Simulation summary

Compound & Symmetry & Method & Result & lab value \\
\hline
Tl₂Pb₂Cu₂GeSiO₈ & P1̄, No. 2 & r²SCAN+U & E_f -1.5 eV/atom & - \\
CuTiO3 & Cc & r²SCAN+U & crystal density 5.14 g/cc; E_compound − E_competing phases 76 meV atom⁻¹ & - \\
Ti2NbO3 & P-62m & r²SCAN+U & crystal density 5.97 g/cc; E_compound − E_competing phases 183 meV atom⁻¹; total DOS at the Fermi energy 0.41 per eV per atom & - \\
CaGeSe₂ & Pm, No. 6 & r²SCAN+rVV10 & G 23 GPa; E-modulus 59 GPa & - \\
B2OS2 & R-3m & HSE06 hybrid DFT & theoretical smallest valence-to-conduction band separation at the same k-point 5.02 eV & - \\
ordered RuSe₀.₅S₁.₅ & R3̄, No. 148 & r2SCAN meta-GGA & E_f -0.6 eV/atom & - \\
Cd₂Hf(CN₂)N₂ & P3̄m1, No. 164 & r²SCAN, averaged at 300 K, over all directions & average hole effective mass 0.78 mₑ & - \\
WS₂ & R3m, No. 160 & HSE06+D3 & theoretical band gap 1.3 eV & optical gap = 2.07 eV (3R) \\